Simulation summary

derived from first-order quasi-harmonic phonons in HSE06 (with r2SCAN's k-mesh correction) run on praseodymium vanadate (I4₁/amd, No. 141) finished: adiabatic-to-isothermal elastic relaxation strength at 300 K with the HSE06 hybrid functional = 2.90 parts per thousand
derived from first-order quasi-harmonic phonons in HSE06 (with r2SCAN's k-mesh correction) run on NaBC (P6₃/mmc, No. 194) finished: adiabatic-to-isothermal elastic relaxation strength at 300 K with the HSE06 hybrid functional = 9.60 parts per thousand